[r2SCAN] Ti substituting for Si at the Σ3 (112)[1-10] symmetric tilt grain boundary in fluorite CoSi2, substituting for Si 2.4 Å from the boundary plane, one solute atom per 1.04 nm² (remark: not checked against measurements): segregation energy from a substitutional site in bulk CoSi2 (negative if bound) = -0.33 eV